Calculated properties

Si3C2Sn [P3m1], pressure: 8 GPa
functional: rev-vdW-DF2
remark: doubtful: the k-mesh, or the interpolation on it, may be too coarse
density of states within about 0.2 eV of the Fermi energy: 0.285 states/eV per atom

yttrium monoselenide [Fm-3m], with the lattice vectors of YS
functional: DFT-LDA
density of states within about 0.2 eV of the Fermi energy: 0.388 states/eV per atom
average band velocity magnitude at E_F: 10.39 10⁵ m/s

WC-type vanadium mononitride
functional: rSCAN
remark: doubtful
density of states within about 0.2 eV of the Fermi energy: 0.103 states/eV per atom

InGaNAs [P3m1]
functional: rSCAN
density of states within about 0.2 eV of the Fermi energy: 0.079 states/eV per atom

TaS2, sheet
functional: BLYP
density of states within about 0.2 eV of the Fermi energy: 0.623 states/eV per atom

SnSi2 [Fm-3m]
functional: DFT (PBE)
density of states within about 0.2 eV of the Fermi energy: 0.591 states/eV per atom
average band velocity magnitude at E_F: 11.02 10⁵ m/s

PbSi3C2Ge2 [P3m1]
functional: DFT (PBE)
density of states within about 0.2 eV of the Fermi energy: 0.181 states/eV per atom

NiSbTe4 [P2/m], -0.8% isotropic strain within the (010) plane
functional: LDA (VWN)
density of states within about 0.2 eV of the Fermi energy: 0.596 states/eV per atom

fcc platinum
functional: vdW-DF-C09
density of states within about 0.2 eV of the Fermi energy: 1.790 states/eV per atom
average band velocity magnitude at E_F: 4.304 10⁵ m/s

tantalum diselenide, nanosheet, both in-plane lattice constants changed by +2.4%
functional: DFT (PBE)
density of states within about 0.2 eV of the Fermi energy: 0.841 states/eV per atom
strain energy: 15.53 meV/atom
average in-plane stress σ_2D (+ tensile, − compressive): 2.876 N/m

ZrMoN2 [P-3m1], -1% uniaxial strain along [1-100]
functional: r2SCAN meta-GGA
density of states within about 0.2 eV of the Fermi energy: 0.301 states/eV per atom
average band velocity magnitude at E_F: 3.644 10⁵ m/s

NbCo [P-6m2]
functional: optB88-vdW
density of states within about 0.2 eV of the Fermi energy: 1.332 states/eV per atom
average band velocity magnitude at E_F: 3.218 10⁵ m/s
spin polarization around the Fermi energy: -6.12 %
largest on-site spin moment: 0.528 μ_B

Pt2Ga [P-62m]
functional: r2SCAN meta-GGA
density of states within about 0.2 eV of the Fermi energy: 0.452 states/eV per atom

Pt3Se4Te2 [P3m1]
functional: rev-vdW-DF2
density of states within about 0.2 eV of the Fermi energy: 0.347 states/eV per atom

Zn2InPO2 [I4/mmm]
functional: DFT (PBEsol)
density of states within about 0.2 eV of the Fermi energy: 0.131 states/eV per atom

RuNi2Al [Fm-3m], on the lattice of MnNi2Al
functional: r2SCAN meta-GGA
density of states within about 0.2 eV of the Fermi energy: 0.930 states/eV per atom
average band velocity magnitude at E_F: 2.902 10⁵ m/s
spin polarization around the Fermi energy: -42.50 %
largest on-site spin moment: 1.253 μ_B

MoTaN2 [P-6m2]
functional: DFT-LDA
density of states within about 0.2 eV of the Fermi energy: 0.500 states/eV per atom
average band velocity magnitude at E_F: 3.672 10⁵ m/s

K2CoPdF6 [P4/mmm], with the lattice vectors of K2CoNiF6
functional: WC
remark: doubtful: a missing or small moment may come from starting with too little spin, or none
density of states within about 0.2 eV of the Fermi energy: 0.588 states/eV per atom
spin polarization around the Fermi energy: -76.80 %

Cr3Si-type triniobium aluminide
functional: AM05
density of states within about 0.2 eV of the Fermi energy: 1.526 states/eV per atom

LiTi3O4 [Cmmm], pressure: 15 GPa
functional: PBE+U
density of states within about 0.2 eV of the Fermi energy: 0.339 states/eV per atom

LaIrGe3 [I4mm]
functional: DFT (PBE)
density of states within about 0.2 eV of the Fermi energy: 0.315 states/eV per atom

SrNbO2Se [P4/mmm]
functional: rSCAN
density of states within about 0.2 eV of the Fermi energy: 0.295 states/eV per atom

Cs2LiGaI6 [P4/mmm]
functional: PBE+D4
density of states within about 0.2 eV of the Fermi energy: 0.252 states/eV per atom

TaNbCo6 [P4/mmm], ε_[100] = -1%, uniaxial
functional: DFT (PBEsol)
density of states within about 0.2 eV of the Fermi energy: 0.986 states/eV per atom
strain energy: 1.116 meV/atom
uniaxial stress (+ tensile, − compressive): -2.868 GPa